Co5Ta3 (space group Cmcm, #63) was studied in DFT-r2SCAN, where its formation enthalpy equals -0.11 eV atom⁻¹. F8Pb2Rh (space group P-1, #2) was studied in DFT-r2SCAN, where its formation enthalpy equals -2.21 eV atom⁻¹. ordered Rb1.5K0.5AgP (space group Pm, #6) was studied in r2SCAN+rVV10, where its formation enthalpy equals -0.41 eV atom⁻¹. Within DFT-r2SCAN, Pt3Rh3Zn2 (space group Pmmm, #47) is found to have a formation enthalpy of -0.27 eV atom⁻¹. Within DFT-r2SCAN, Cu4IrZn3 (space group Immm, #71) is found to have a formation enthalpy of -0.14 eV atom⁻¹. TlFe2PdCl8 (space group C2/m) was studied in r2SCAN+U+rVV10, where its formation enthalpy equals -0.92 eV atom⁻¹. CaO6SnW (space group P-31c, #163) was studied in DFT-r2SCAN, where its formation enthalpy equals -2.40 eV atom⁻¹. Within DFT-r2SCAN, Bi6O16S2Zn (space group C2, #5) is found to have a formation enthalpy of -1.48 eV atom⁻¹. Ni3RuSi4 (space group Pm) was studied in DFT-r2SCAN, where its formation enthalpy equals -0.53 eV atom⁻¹. Within DFT-r2SCAN, AlAu4Mg5 (space group P4/mmm, #123) is found to have a formation enthalpy of -0.48 eV atom⁻¹. RbCe2Se3 (space group P63/mmc) was studied in r2SCAN+rVV10, where its formation enthalpy equals -2.04 eV atom⁻¹. Ba2RhCu (space group R3m) was studied in r2SCAN+rVV10, where its formation enthalpy equals -0.17 eV atom⁻¹. SrZn2 (space group I41/amd, #141) was studied in DFT-r2SCAN, where its formation enthalpy equals -0.24 eV atom⁻¹. Mg2NiPt (space group I4/mmm, #139) was studied in DFT-r2SCAN, where its formation enthalpy equals -0.53 eV atom⁻¹. NaNp2PdS4 (space group Cmcm, #63) was studied in DFT-r2SCAN, where its formation enthalpy equals -1.66 eV atom⁻¹. Within DFT-r2SCAN, Ac2HInS5 (space group Cmc21, #36) is found to have a formation enthalpy of -1.70 eV atom⁻¹. Ca2Ga4IrPt3 (space group P-4m2, #115) was studied in DFT-r2SCAN, where its formation enthalpy equals -0.90 eV atom⁻¹. Within DFT-r2SCAN, Mg14ZrSn (space group Amm2) is found to have a formation enthalpy of -0.03 eV atom⁻¹. Within r2SCAN+rVV10, Ce2S6ScTl3 (space group C2/m, #12) is found to have a formation enthalpy of -1.64 eV atom⁻¹. NiScZn2 (space group Cmcm, #63) was studied in DFT-r2SCAN, where its formation enthalpy equals -0.41 eV atom⁻¹. RbHgPdBr5 (space group C2/c) was studied in r2SCAN+rVV10, where its formation enthalpy equals -0.81 eV atom⁻¹. SrLaMn2O6 (space group I-42m) was studied in r2SCAN+U, where its formation enthalpy equals -2.80 eV atom⁻¹. Within DFT-r2SCAN, NiPdVSe4 (space group Imma) is found to have a formation enthalpy of -0.52 eV atom⁻¹. Within DFT-r2SCAN, CoInNbRu (space group F-43m, #216) is found to have a formation enthalpy of -0.20 eV atom⁻¹. Within DFT-r2SCAN, Sc2TiZn6 (space group P6/mmm) is found to have a formation enthalpy of -0.34 eV atom⁻¹. AmAtO (space group P4/nmm, #129) was studied in r2SCAN+rVV10, where its formation enthalpy equals -2.46 eV atom⁻¹. Within r2SCAN+rVV10, ordered Sr2.5Ca0.5Sb2 (space group C2/m, #12) is found to have a formation enthalpy of -1.16 eV atom⁻¹. Within DFT-r2SCAN, AuLa2Pd3Sn2 (space group P3m1, #156) is found to have a formation enthalpy of -0.84 eV atom⁻¹. Within DFT-r2SCAN, EuO6SbSr2 (space group R-3, #148) is found to have a formation enthalpy of -2.73 eV atom⁻¹. Within DFT-r2SCAN, In3Mg4 (space group I4/mmm, #139) is found to have a formation enthalpy of -0.07 eV atom⁻¹. plutonium tetrachloride (space group Cmmm, #65) was studied in r2SCAN+rVV10, where its formation enthalpy equals -2.09 eV atom⁻¹. F10Mn3Rb4 (space group I4/mmm, #139) was studied in r2SCAN+U, where its formation enthalpy equals -3.03 eV atom⁻¹.